Crystal & System & Theory & Remark & Result \\
\hline
amorphous InGaZnO$_4$ generated with a cooling rate of 270 K/ps & In atom (bonded to 6 O at 2.02 to 2.45 Å), pristine, quenched model 3 & LAK on r2SCAN geometries & such values missed their lab check, which had only other elements; a learned potential made the glass & indium-115 quadrupolar coupling C_Q 353 MHz \\
rutile TiO$_2$ supercell (8 formula units) containing 1 oxygen vacancy and 2 Al substituting for Ti & lowest arrangement found, (101) film at 0% biaxial strain, space group Cm, the ideal rutile cell's axes & PBEsol on r2SCAN+rVV10 geometries & not checked against measurements & avg. O Born effective charge (BEC, aa component) -2.54 e; avg. O Born effective charge (BEC, bb component) -2.54 e; mean Born effective charge Z*$_{cc}$ of O -3.02 e \\
gas-phase reaction AlH2(EtCp) → AlH + cyclo[C(CH2CH3)CHCH2CHCH] & - & PBE0-D3(BJ) & a bond opens before this saddle, over an unknown barrier & abs(ν$_{imag}$) at the TS 419 cm⁻¹; stretched Al-C bond length in the TS geometry (bond breaking) 2.589 Å; stretched Al-H bond length in the TS geometry (bond breaking) 1.857 Å; TS C···H distance (bond formation) 1.297 Å \\
gas-phase reaction Bi(NMe2)3 + NH3 → Bi(NH2)(NMe2)2 + HNMe2 & - & r2SCAN-D4//PBE0-D3(BJ) & not checked against measurements & enthalpy of reaction at 298 K 3.4 kJ mol⁻¹ \\